DFT results

hydroxylated monoclinic HfO2(-111), with 2.3 terminal OH and 2.3 bridging OH per nm², O atom (in CH3O3S; bonded to S) of reacted MeSO3H (split into CH3O3S (on Hf) and H (on O)), coverage 0.76 per nm² by r²SCAN+rVV10 (remark: other products may be lower) -> O-S bond distance 1.44 Å, height above the topmost non-hydrogen atom of the adsorbate-free surface 1.6 Å
SiCl2(CH3)2 adsorbed on Ru(0001) by optB88-vdW//rev-vdW-DF2 (remark: the same calculation in rev-vdW-DF2 missed its lab check) -> adsorption energy (negative values indicate binding) -0.76 eV, ΔE$_f$ [CH$_4$(g)/SiH$_4$(g)/HCl(g)/H$_2$(g) reference] -2.26 eV